Calculated properties

Within optB86b-vdW, an antiparallel bilayer of CdI2-structured PbCl2 translating from AbC AcB to AbC BaC stacking (stacking written from the bottom layer up, anion sites capitalized) (remark: not checked against measurements) is found to have an energy of a shear domain wall (Frenkel-Kontorova model) of 0.436 eV/nm, an energy of a tensile domain wall (Frenkel-Kontorova model) of 0.716 eV/nm and a width of a tensile domain wall (Frenkel-Kontorova model) of 3.08 nm.